Computed values

CoZnSi (cobalt zinc silicide) (P21/m)
functional: PBEsol
bulk modulus: 135 GPa

intermetallic BaAl2Cd2 (I4/mmm)
functional: PBEsol
bulk modulus: 49 GPa

HgBe3Se4 (P-43m)
functional: HSE06
density: 5.682 g/cm³
mean distance to the nearest neighbour: 2.317 Å
lattice constant a: 5.416 Å
mean distance from the Be site to its 4 nearest neighbours: 2.281 Å

NaCaLaF6 (sodium calcium lanthanum fluoride) (P3), -3% biaxial strain in the (0001) plane
functional: r2SCAN
energy relative to the unstrained cell: 9.840 meV/atom
mean in-plane stress, positive in tension: -4.060 GPa